PBE+D3(BJ) run on ScSbSe2Te (R3m), sheet, 2 layers finished: cleavage energy = 0.6 J/m²
rev-vdW-DF2 run on In2SbCl (P-6m2), sheet, 2 layers finished: cleavage energy = 0.1 J/m²
PET-OMat-S (machine-learned potential) run on WSSe (P-3m1), sheet, 1 layer (remark: doubtful: it includes the strain energy of another functional's geometry) finished: cleavage energy = -0.2 J/m²
LDA run on ordered W0.5Mo0.5Te2 (Pmn2_1, orthorhombic), two-dimensional crystal, 1-layer-thick film (remark: doubtful: it includes the strain energy of another functional's geometry) finished: cleavage energy = 0.2 J/m²
PET-OMAD-S+D3(BJ) (machine-learned potential) run on AuBr (P42/ncm), sheet, 3 layers finished: cleavage energy = 0.5 J/m²
r²SCAN+D3(BJ) run on PtS2Se2Zr (Pm, monoclinic), two-dimensional crystal, 4L finished: cleavage energy = 0.4 J/m²
rVV10 run on 2H-S2Sn, two-dimensional crystal, 4L finished: cleavage energy = 0.4 J/m²
PBE+D3(BJ) run on ordered SnS1.5Se0.5 (Cm, monoclinic), two-dimensional crystal, 1-layer-thick film finished: cleavage energy = 0.3 J/m²